Computed values

HfTiI5Br (Amm2, #38), 2 + 2 superlattice
functional: HSEsol
remark: doubtful
magnetic moment per atom: 0.1 μB/atom